DFT results

Crystal & Symmetry & Case & Method & Result \\
\hline
LiCuMg5NiO8 & Immm & double counting: fixed, bands: r2scan, kelvin: 600 & r²SCAN+DMFT at 600 K with a fixed double counting & DMFT magnetic-ion character of the band-edge states (lesser of the two edge values, 0 if there is no gap or a broad band defines it) 0.00 % \\
HfAs2 (hafnium arsenide) & Pnma & - & r²SCAN+rVV10 & atomic volume 18.6 Å³ per atom \\
Mo4Ir5Ge (molybdenum iridium germanide) & Pmma & - & DFT-r2SCAN & net magnetic moment μ 0.00 μB per atom \\
Ti2RuO (titanium ruthenium oxide) & P21/m & - & DFT-r2SCAN & maximum local magnetic moment 0.31 μ_B; magnetic polarization J 0.00 T; abs((N_↑ − N_↓)/(N_↑ + N_↓)) at E_F 0.00 % \\